First-principles data

Calculations on Zr5In2Ge (I4/mmm, #139) with PET-OMat-S (machine-learned potential) yield an elastic constant C44 of 66.31 GPa, a Poisson's ratio (Hill average) of 0.326, a longitudinal speed of sound in a polycrystal of 4.474 km/s, a transverse speed of sound in a polycrystal of 2.272 km/s and an elastic Debye temperature of 273.1 K.
Calculations on Pb2AlTaO6 (Fm-3m, #225) with PBEsol yield an elastic constant C44 of 110.1 GPa, a median energy of the optical transitions of 5.972 eV, a Poisson's ratio (Hill average) of 0.279, a longitudinal speed of sound in a polycrystal of 5.665 km/s, a transverse speed of sound in a polycrystal of 3.138 km/s and an elastic Debye temperature of 454.5 K.
With HSE12s, we obtain for Ti5Ru3 (Im-3m, #229) an elastic constant C44 of 86.90 GPa, a largest spin moment on one atom of 1.482 μB, a Poisson's ratio (Hill average) of 0.283, a longitudinal speed of sound in a polycrystal of 6.756 km/s, a transverse speed of sound in a polycrystal of 3.716 km/s and an elastic Debye temperature of 502.3 K.
Calculations on Sr3Nb2TiO9 (P-3m1) with MACE-MPA-0 (machine-learned potential) yield an elastic constant C44 of 97.93 GPa, a Poisson's ratio (Hill average) of 0.288, a longitudinal speed of sound in a polycrystal of 7.237 km/s, a transverse speed of sound in a polycrystal of 3.951 km/s and an elastic Debye temperature of 555.6 K.
With MACE-MPA-0 (machine-learned potential), we obtain for CrCu2 (I4/mmm, #139) (remark: not the ground state) an elastic constant C44 of 82.91 GPa, a Poisson's ratio (Hill average) of 0.387, a longitudinal speed of sound in a polycrystal of 4.701 km/s, a transverse speed of sound in a polycrystal of 2.018 km/s and an elastic Debye temperature of 296.9 K.
Calculations on Zr2ScN (P63/mmc) with SevenNet-0 (machine-learned potential) yield an elastic constant C44 of 20.40 GPa, a Poisson's ratio (Hill average) of 0.366, a longitudinal speed of sound in a polycrystal of 4.969 km/s, a transverse speed of sound in a polycrystal of 2.284 km/s and an elastic Debye temperature of 288.1 K.
With HSE06, we obtain for ScPtCuAl (F-43m) an elastic constant C44 of 49.48 GPa, a Poisson's ratio (Hill average) of 0.371, a longitudinal speed of sound in a polycrystal of 4.648 km/s, a transverse speed of sound in a polycrystal of 2.104 km/s and an elastic Debye temperature of 283.2 K.
With MACE-MPA-0 (machine-learned potential), we obtain for Ce2S2Te (I4/mmm) an elastic constant C44 of 0.46 GPa and a Poisson's ratio (Hill average) of 0.391.
Calculations on KReBr6 (R-3, #148) with PET-OMat-S (machine-learned potential) yield an elastic constant C44 of 3.30 GPa, a Poisson's ratio (Hill average) of 0.331, a longitudinal speed of sound in a polycrystal of 1.664 km/s, a transverse speed of sound in a polycrystal of 0.837 km/s and an elastic Debye temperature of 84.60 K.
With PET-OMAD-S (machine-learned potential), we obtain for In2Al5P7 (R3m, #160) an elastic constant C44 of 32.19 GPa, a Poisson's ratio (Hill average) of 0.293, a Vickers hardness (empirical estimate) of 5.593 GPa, a longitudinal speed of sound in a polycrystal of 6.320 km/s, a transverse speed of sound in a polycrystal of 3.421 km/s and an elastic Debye temperature of 406.9 K.
With SevenNet-0 (machine-learned potential), we obtain for Sc6In2BN (P4/mmm) an elastic constant C44 of 13.37 GPa, a Poisson's ratio (Hill average) of 0.357, a longitudinal speed of sound in a polycrystal of 5.061 km/s, a transverse speed of sound in a polycrystal of 2.387 km/s and an elastic Debye temperature of 298.8 K.
Calculations on CaIn2Sb (P4/mmm, #123) with PET-MAD-S 1.6 (machine-learned potential) yield an elastic constant C44 of 15.05 GPa, a Poisson's ratio (Hill average) of 0.309, a longitudinal speed of sound in a polycrystal of 3.215 km/s, a transverse speed of sound in a polycrystal of 1.689 km/s and an elastic Debye temperature of 187.3 K.